Computed values

[PET-OMAD-S (machine-learned potential)] Li2CN2 (I4/mmm, no. 139): ΔHf = -0.7 eV atom⁻¹